{"compound": "fluorinated (111)-oriented slab of bixbyite In₂O₃ with 3.4 × 10¹⁴ fluorine atoms per cm²", "system": "ligand transfer F* + AlCl(CH3)2 → Cl* + AlF(CH3)2, which hands Cl to a top In atom (originally bonded to 3 O and 3 F), surface area of 1.78 nm² per cell", "method": "r2SCAN+rVV10", "new Cl–In bond length in the product [angstrom]": 2.62}